First-principles data

With LDA, we obtain for a neutral Mo antisite on the Al site (Mo<sub>Al</sub>) (next to 8 Al, 1 Mo and 3 Ti) in Al<sub>6</sub>MoTi in C2/m, No. 12 (24-atom supercell, referenced to the pure elements) (remark: doubtful: it includes the strain energy of another functional's geometry) a formation enthalpy of 1.32 eV.